Calculated properties

1. the reactant complex of the gas-phase protolysis WH(CH3O)Cp2 + CH3OH → W(CH3O)2Cp2 + H2, singlet: ωB97X-D3(BJ) interatomic distance for the H-H bond made in the reaction 2.59 Å, bond order (Mayer) of the H-H bond created by the reaction 0.00
2. the transition state of the gas-phase protolysis MoH(NH2)Cp2 + NH3 → Mo(NH2)2Cp2 + H2, singlet path: ωB97X-D3(BJ) incipient H–H bond length 0.99 Å, Mayer BO (H-H, forming) 0.48
3. the transition state of the gas-phase protolysis TaH3Cp2 + PH3 → TaH2(PH2)Cp2 + H2, singlet path: ωB97X-D3(BJ) incipient H–H bond length 0.91 Å, Mayer BO (H-H, forming) 0.42
4. gas-phase abstraction SiH(N(CH3)2)3 + H → SiH(N(CH2)(CH3))(N(CH3)2)2 + H2: ωB97X-D3(BJ) second-product H–H separation for the newly formed bond 0.76 Å, Mayer bond order of the new H-H bond in the second product 1.00